DFT results

- Hg3S2Te (No. 44), temperature: 300, doping: 20: DFT (r2SCAN) two-signed Seebeck coefficient S (T = 300 K) 0 μV K⁻¹